First-principles data

With GGA-PBE, we obtain for cinnabar-type mercury telluride (under biaxial strain of -2% in the (0001) plane) an a-axis lattice constant of 4.660 angstrom, a lattice parameter c of 10.54 angstrom, a crystallographic density D_x of 8.249 g/cm³, a mean distance to the closest neighbouring atom of 2.749 angstrom, a minimum first-shell distance around Hg of 2.749 angstrom and a largest Hg–ligand distance in the first coordination shell of 2.749 angstrom. In experiments on unstrained HgTe (coloradoite, F-43m), the density is 8.09 g/cm³ (calculated from X-ray cell).

Calculations on CuSrOS (Pmmm, #47) with GGA-PBE yield an average volume per atom of 18 Å³ per atom.